* Al at the hcp Ru (21-31) twin grain boundary, substituting on the most open Ru site, one solute atom per 0.93 nm²: r2SCAN (remark: this method missed its lab check) segregation energy from a substitutional site in bulk Ru (negative if bound) -0.41 eV
* Zn segregant at the N-terminated Ru(0001)/TiN(111) coincidence interface, one solute atom per 1.01 nm², matched at 16:13 surface cells, rotated by 13.9°, TiN strained by 0.3% and 0.3%: PBEsol (remark: not checked against measurements; an idealized interface, with no sites tried inside the TiN) segregation energy from a substitutional site in bulk Ru (negative if bound) (most stable site) -0.84 eV